compound & symmetry & theory & remark & net magnetic moment μ [μB per atom] \\
\hline
KNiAuF6 & I-4m2 & HSE06 & - & 0.00 \\
monoclinic thallium indium arsenide Tl6InAs3 & P21/m & r²SCAN+rVV10 & - & 0.00 \\
tetragonal Mn-Ir-Zn compound MnIrZn & I4mm & r2SCAN & - & 0.00 \\
rhombohedral rubidium silver phosphide Rb3Ag3P2 & R-3m & HSE06 & - & 0.00 \\
rhombohedral cobalt platinum oxide Co2Pt3O8 & R-3m & r²SCAN+U & - & 0.00 \\
CsYMgTe2Se & Cmcm & r²SCAN+rVV10 & - & 0.00 \\
tetragonal rubidium thallium selenide RbTlSe2 & I4/mcm & r²SCAN+rVV10 & - & 0.00 \\
UPdSb2 & P4/nmm & r2SCAN & - & 0.00 \\
RbFePdF6 & R-3m & r²SCAN+U & - & 0.00 \\
monoclinic S1 Se1 V1 & P21/m & r2SCAN & - & 0.37 \\
AgClF & Cmmm & r2SCAN & the magnetic order is undecided & 0.28 \\
CsCl-type CoBe & - & PBE & - & 0.18 \\